Pt substituting for Ru (Pt_Ru) (site 4 of 4) in Ta3NbRu4 intermetallic in P4/mmm, #123 (Pt doping level: 12.5%) was studied in WC, where its density of states within about 0.4 eV of the Fermi energy equals 0.854 states/eV per atom. Within TASK, A15 AuTi3 is found to have a density of states within about 0.4 eV of the Fermi energy of 0.877 states/eV per atom. Within PBEsol, Tl substituting for Ga (Tl_Ga) in BaCaZn2Ga2 intermetallic in P-3m1, #164 (1/8 substitution) is found to have a density of states within about 0.4 eV of the Fermi energy of 0.518 states/eV per atom. Within r2SCAN, Pd9Te16N2 in R3m, #160 (two solute atoms far from each other) is found to have a density of states within about 0.4 eV of the Fermi energy of 0.509 states/eV per atom and a pair interaction energy E_int (negative values indicate attraction) of -0.101 eV. Within HSE06, a neutral C interstitial in LaPt2ZnSi in P4/nmm (30-atom cell) is found to have a density of states within about 0.4 eV of the Fermi energy of 0.442 states/eV per atom. Within LDA, neutral interstitial Sc (Sc_i) in Sc3Cu6Ga5 intermetallic in C2/m, #12 (28-atom host supercell) is found to have a density of states within about 0.4 eV of the Fermi energy of 0.462 states/eV per atom. ScHfNi intermetallic in Pnma, #62 was studied in optB86b-vdW, where its density of states within about 0.4 eV of the Fermi energy equals 0.778 states/eV per atom. Within HSE06, Zr substituting for Hf (Zr_Hf) in HfCuSn intermetallic in P63mc, #186 (1/12 substitution) is found to have a density of states within about 0.4 eV of the Fermi energy of 0.279 states/eV per atom. Within r2SCAN, Ag substituting for Ni (Ag_Ni) in MgNiAu6 intermetallic in P4/mmm, #123 (1/4 substitution) is found to have a density of states within about 0.4 eV of the Fermi energy of 0.405 states/eV per atom. As substituting for Ge (As_Ge) in hafnium zirconium germanide (Hf3Zr2Ge3) in P63/mcm, #193 (1/12 substitution) was studied in r2SCAN, where its density of states within about 0.4 eV of the Fermi energy equals 0.483 states/eV per atom. Within SCAN, Pb at a substitutional site (Pb_Al) in Al in I4/mmm, #139 (1/36 substitution) is found to have a density of states within about 0.4 eV of the Fermi energy of 0.403 states/eV per atom. Within BEEF-vdW, La substituting for Ba (La_Ba) in barium iridium oxide (Ba2Ir3O9) in I23, #197 (1/4 substitution) is found to have a density of states within about 0.4 eV of the Fermi energy of 0.670 states/eV per atom. Mg3ZrAu2 intermetallic in Pmc21, #26 was studied in r2SCAN, where its density of states within about 0.4 eV of the Fermi energy equals 0.478 states/eV per atom. Bi substituting for Ge in Pd2Ge in I4/mmm (1 in 8) was studied in r2SCAN-L, where its density of states within about 0.4 eV of the Fermi energy equals 0.391 states/eV per atom. Within r2SCAN, a neutral Mo-on-Nb antisite in TaNb2Mo5 in I4/mmm (32-atom cell) is found to have a density of states within about 0.4 eV of the Fermi energy of 0.528 states/eV per atom. Within r2SCAN, zirconium iron silicide (Zr3FeSi3) in C2/m, #12 is found to have a density of states within about 0.4 eV of the Fermi energy of 0.481 states/eV per atom. Within r2SCAN, Ag substituting for Cu (Ag_Cu) (next to 6 Pd and 2 Pt) in PtPd5Cu6 intermetallic in C2/m, #12 (1/18 substitution) is found to have a density of states within about 0.4 eV of the Fermi energy of 1.089 states/eV per atom. The neutral In vacancy (V_In) (next to 1 Hg and 5 Te) in indium mercury telluride (In4HgTe3) in P2/c, #13 (32-atom host supercell) was studied in LDA, where its density of states within about 0.4 eV of the Fermi energy equals 0.389 states/eV per atom. Ca substituting for Pt (Ca_Pt) in platinum telluride (PtTe) in R-3m, #166 (Ca doping level: 7.14%) was studied in vdW-DF3-opt2, where its density of states within about 0.4 eV of the Fermi energy equals 0.536 states/eV per atom. Sn substituting for Sb (Sn_Sb) in zirconium bismuth antimonide (Zr6BiSb) in Pm-3, #200 (1/8 substitution) was studied in r2SCAN, where its density of states within about 0.4 eV of the Fermi energy equals 1.240 states/eV per atom. titanium indium nitride (Ti3InN) in Cmmm, #65 was studied in r2SCAN+SOC, where its density of states within about 0.4 eV of the Fermi energy equals 0.634 states/eV per atom. Au substituting for Ge (Au_Ge) in hafnium germanide (Hf2Ge) in I4/mcm, #140 (1/8 substitution) was studied in SCAN+rVV10, where its density of states within about 0.4 eV of the Fermi energy equals 0.581 states/eV per atom. Within r2SCAN, lanthanum platinum silicide (LaPtSi) in Fdd2, #43 is found to have a density of states within about 0.4 eV of the Fermi energy of 0.612 states/eV per atom. Within HSE06, Ti substituting for Zr (Ti_Zr) (site 1 of 3) in zirconium gallium carbide (Zr5Ga2C3) in C2/m, #12 (1/15 substitution) is found to have a density of states within about 0.4 eV of the Fermi energy of 0.247 states/eV per atom. O substituting for S (site 2 of 5) in Hf4S5Se2Te in Cm (1 in 20) was studied in rVV10 (remark: doubtful: the average over energy may be far from the value at the Fermi level itself, and can even change the other way), where its density of states within about 0.4 eV of the Fermi energy equals 0.179 states/eV per atom. Within HSE06, TiAl3-type InPd3 in I4/mmm, #139 is found to have a density of states within about 0.4 eV of the Fermi energy of 0.278 states/eV per atom. Within LDA, Zn substituting for Si (Zn_Si) (site 2 of 4) in palladium nickel silicide (Pd3NiSi4) in Pm, #6 (1/16 substitution) is found to have a density of states within about 0.4 eV of the Fermi energy of 0.274 states/eV per atom. Within HSE06, hafnium titanium nitride (HfTi2N4) in Cmcm, #63 is found to have a density of states within about 0.4 eV of the Fermi energy of 0.030 states/eV per atom. Within PBEsol, the neutral Ga vacancy (V_Ga) in Hf6RuGa2 intermetallic in P-62m, #189 (27-atom host supercell) is found to have a density of states within about 0.4 eV of the Fermi energy of 0.997 states/eV per atom. Within PBEsol, the neutral W vacancy (V_W) (next to 5 Mo and 3 W) in W4Mo3 intermetallic in R3m, #160 (28-atom host supercell) is found to have a density of states within about 0.4 eV of the Fermi energy of 0.547 states/eV per atom. Within LAK, Hf3Ir5 in Pbam is found to have a density of states within about 0.4 eV of the Fermi energy of 0.353 states/eV per atom. Within r2SCAN, a neutral Ti-on-Sc antisite (Ti_Sc) (site 3 of 5) in Sc12TiIn3 intermetallic in P4/mmm, #123 (32-atom host supercell) is found to have a density of states within about 0.4 eV of the Fermi energy of 1.369 states/eV per atom.